Rb2SrCdP2 [Pmc21]
functional: r2SCAN+rVV10
NN Cd–P separation: 2.71 Å
NN Sr–P separation: 3.06 Å
NN Rb–P separation: 3.20 Å

PdIn<sub>3</sub>Sn [C2/m]
functional: r2SCAN meta-GGA
ħω_p (intraband, unscreened): 5.69 eV
minimum unscreened plasma energy over polarizations: 5.18 eV
lowest bulk plasmon energy: 11.74 eV
plasmonic quality factor −ε<sub>1</sub>/ε<sub>2</sub> at 633 nm: 0.83
solar absorptance α<sub>s</sub> (opaque): 23 %
VLT (10 nm film): 17 %

C<sub>9</sub>H<sub>8</sub>INO<sub>2</sub>S [P-1]
functional: r2SCAN+rVV10 shifted to the HSE06 gap
energy at which direct absorption first reaches 1 per micrometre: 3.76 eV
calculated absorption onset relative to the band gap: 0.18 eV
energy at which direct absorption first reaches 10 per micrometre: 3.77 eV
direct absorption coefficient at 589 nm: 0.00 per μm
theoretical maximum power conversion efficiency of a 0.5 μm thick solar cell from direct absorption: 0.4 %

LaIn<sub>2</sub>Sn<sub>2</sub> [Cmcm]
functional: r2SCAN meta-GGA
electronic DOS at the Fermi energy: 0.60 per eV per atom

Y<sub>2</sub>Cu<sub>4</sub>Zn<sub>5</sub> [Immm]
functional: r2SCAN meta-GGA
electronic DOS at the Fermi energy: 0.41 per eV per atom

LuYCr2O8 [F222]
functional: r2SCAN+U shifted to the HSE06 gap
refractive index for 589 nm light polarised parallel to the a-axis: 2.65
refractive index n<sub>b</sub> at 589 nm: 2.58
n<sub>c</sub>(589 nm): 2.56

CaFeRuB<sub>2</sub> [I-4m2]
functional: r2SCAN meta-GGA
position of the reflectivity dip: 460 nm
minimum reflectance of the dip: 32 %

Cd<sub>2</sub>FeSbO<sub>6</sub> [R3]
functional: r2SCAN+U
Bader partial charge averaged over Cd sites: 1.34 e
Bader partial charge averaged over Fe sites: 1.93 e
Bader partial charge averaged over Sb sites: 3.02 e
Bader partial charge averaged over O sites: -1.27 e